First-principles data

LAK on r²SCAN geometries predicts that a Zn atom (bonded to 4 O at 1.92 to 2.07 Å) in amorphous phase of In-Ga-Zn-O with 1:1:2 cation stoichiometry (defect-free, quenched sample 5) (remark: such values missed their lab check; a learned potential made the glass) has a ⁶⁷Zn quadrupole coupling constant (C_Q) of -20.7 MHz. PBEsol predicts that the band of the torsion of OH bonded to Si (one mode per cell) at the reacting site before the step O-H* + SiMe2(NMe2)2 → O-SiMe(NMe2)2* + CH4 on amorphous SiO2 with 4.1 OH per nm² (1.5 nm² cell) (remark: not checked against measurements; one small patch, and a learned potential made the glass; less sure, as it couples to atoms that were held) has an infrared band strength per cell for out-of-plane polarisation of 9.4 km/mol. LDA predicts that Pca21-phase Hf0.5Zr0.5O2 doped with 6.25% Al and 6.25% Sc (cation-site basis) and containing 3.12% compensating O vacancies (O-site basis) (stress-free, one quasi-random Hf14Zr14Al2Sc2O62 cell) (remark: not checked against measurements; a more distorted form of the stress-free polar phase is lower) has an a-axis lattice parameter of 5.154 Å, a lattice parameter b of 4.991 Å and a c of 4.993 Å. DD-r²SCAN gives the complex formed by F incorporated on the O sublattice and an O vacancy in sapphire (Al2O3) (in its lowest form at each charge) (remark: not checked against measurements) a relaxation volume ΔV_rel of the +1 charge state, Fermi energy at the valence band edge of 0.4 Å^3, a defect relaxation volume in charge state +1 at EF = E_CBM of 8.4 Å^3, a biaxial strain coefficient of the formation energy ((001) plane, tensile strain positive) in charge state +1, Fermi energy at the valence-band maximum of 74 meV/%, a strain derivative of the defect formation energy for uniaxial stress along [100] (tensile strain positive), charge state +1, EF at the VBM, minimum over defect orientations of 10 meV/% and a strain coefficient of the formation energy (tension positive) for uniaxial loading along [100] with free lateral relaxation, most positive over orientations, charge +1, Fermi level at EV of 51 meV/%. RPBE//rev-vdW-DF2 predicts that rhombohedral C5 Ti8 (R-3m) (remark: not checked against measurements) has a ΔfH at T = 298 K within the harmonic approximation of -0.744 eV/atom. ωB97X-D3(BJ) predicts that gaseous BO⁻ (singlet, anion of: boron monoxide) has a Hirshfeld atomic charge of B of -0.46 e and a Hirshfeld atomic charge of O of -0.55 e. ωB97X-D3(BJ) gives gaseous Sn(SiH3)⁺ (singlet, cation of: (silyl)tin) a Sn-Si internuclear distance of 2.617 Å. transition-state theory on rev-vdW-DF2//r²SCAN+rVV10 predicts that the reaction CH3(g) + H* → CH4(g) (abstraction by a radical) at a surface N adatom on H-covered GaN(0001)-2×2 with N adatoms (1.05 nm² cell) (remark: r2SCAN+rVV10 missed its lab check on barriers; a higher saddle may lie on the way; the barrier may be largely the molecule's release from another site) has a log10 of the rate in s⁻¹ per unoccupied site for gas-phase reactant at 1 Torr crossing the barrier at 700 °C of 3.0, a log10 of the rate in s⁻¹ per unoccupied site for gas-phase reactant at 1 Torr crossing the barrier at 900 °C of 3.2 and a log10 of the rate in s⁻¹ per unoccupied site for gas-phase reactant at 1 Torr crossing the barrier at 1100 °C of 3.4. r2SCAN gives an ordered alloy with Ga on 1 of 16 C sites in C (Fd-3m) (neutral C15Ga cell of symmetry F-43m, in shear on (111) along [11-2], other stresses relaxed) a separation of the neighboring carbon atoms pulled apart most when sheared to 17.5% strain of 1.771 Å, a separation of the neighboring carbon atoms pulled apart most when sheared to 21% strain of 1.810 Å, a separation of the neighboring carbon atoms pulled apart most when sheared to 22.8% strain of 1.855 Å, a separation of the neighboring carbon atoms pulled apart most when sheared to 23.6% strain of 1.887 Å and a separation of the neighboring carbon atoms pulled apart most when sheared to 24.1% strain of 1.969 Å. HISS gives substitutional N at the O site in a-InGaZnO with In:Ga:Zn = 5:1:3 (at an O site originally bonded to In at 2.07 Å, Zn at 2.15 Å, In at 2.23 Å, In at 2.34 Å) (remark: a learned potential made the glass; not checked against measurements, and a related check on crystals missed; a single hole may be bound too weakly; one site in one model; may include the glass's own relaxation) a (1+/0) defect level below the bottom of the conduction band of 1.26 eV, a (0/1-) defect level below the bottom of the conduction band of 0.33 eV, a (1+/0) defect level above the top of the valence band of 1.86 eV and a (0/1-) defect level above the top of the valence band of 2.79 eV. r²SCAN+rVV10 predicts that the reaction AsH2C(CH3)3(g) → AsHC(CH3)3* + H* (dissociative adsorption) at two neighbouring atoms of a step's edge (bare Si and bare Si) on otherwise H-terminated Si(001)-(2×1) with nonrebonded SB steps (4.73 nm² cell) (remark: this method missed its lab check on barriers; a spin crossing wasn't calculated) has a surface reaction barrier from the adsorbed reactant, E_act of 0.13 eV, a ΔETS with reactants at infinite separation as reference of -0.96 eV and an activation energy of the reverse reaction starting from an intermediate of 1.64 eV. r²SCAN-D4//ωB97X-D3(BJ) gives the gas-phase dissociative electron attachment e⁻ + SiMe2(iBu) → SiMe(iBu) + CH3⁻ (remark: not checked against measurements) a thermodynamic energy threshold E_thr at 0 K of 2.91 eV. scalar-relativistic r²SCAN predicts that a single gas-phase pair of neutral Hf and Au atoms (lowest electronic state found, head-on collision, by centre-of-mass energy) (remark: not checked against measurements; lacks spin-orbit coupling, which matters here) has an apsis of the collision at 1 eV of 1.928 Å, an apsis of the collision at 3 eV of 1.853 Å, an apsis of the collision at 10 eV of 1.694 Å, an apsis of the collision at 30 eV of 1.486 Å and an apsis of the collision at 100 eV of 1.229 Å. r²SCAN+rVV10 predicts that strontium- and silicon-codoped wurtzite GaN, with 8.33% and 8.33% of cation sites occupied, respectively (stress-free, one quasi-random Ga40Sr4Si4N48 cell) (remark: not checked against measurements) has a kt² of 2.8 %. r²SCAN ΔSCF gives an O atom (neighbours Zn at 1.85 Å (which has 3 O), Ga at 1.90 Å (4 O), In at 2.12 Å (3 O); 2.68 Å from the defect) at an O vacancy (charge 0; the missing O was bonded to 2 In and 1 Zn; nearest metals In at 2.1 Å, In at 2.2 Å, Zn at 2.5 Å, Zn at 2.8 Å and Zn at 3.6 Å) in low-density a-InGaZnO4 (ρ = 4.75 g/cm³) (remark: not checked against measurements; a learned potential made the glass) an O 1s core-level binding energy shift relative to the O average in the defect-free film of 0.34 eV. r²SCAN+rVV10 predicts that the etch step HCl(g) → Cl (on 1 Ir) + H (on 1 Ir) (HCl breaking its H-Cl bond) on clean Ir(111) surface (1.02 nm² cell) (remark: not checked against measurements) has a forward activation barrier starting from the adsorbed reactant of 0.04 eV, a saddle-point energy relative to the separated reactants of -0.30 eV, a backward reaction barrier of 0.91 eV and an Ea,overall (largest rise from any state to a later one) of 0.04 eV.